DFT results

With transition-state theory on optB88-vdW//r2SCAN+rVV10 (no better than guessing on published processes), we obtain for the initial uptake of tetrakis(dimethylamido)hafnium after the inhibitor (dimethylamino)trimethylsilane (100 Pa; a full layer wherever it stays) on clean cobalt (0001) versus OH-terminated amorphous HfO2 (6.7 OH/nm²) (precursor supplied at 10 Pa) (remark: r2SCAN+rVV10 missed its lab check on sticking probabilities; first steps on ideal surfaces, not a film's selectivity; one patch of a glass that a learned potential made; the limits are for a further step that takes 1 s or no time; this approach missed its lab check on selectivity; uptake on Co(0001) may be too high; uptake on HfO2 is rough) a lower limit of the common logarithm of the Co(0001)-to-HfO2 uptake-rate ratio at 150 °C of -8.5 and an upper estimate of log10 of the uptake rate on Co(0001) relative to HfO2 at 150 °C of 4.4.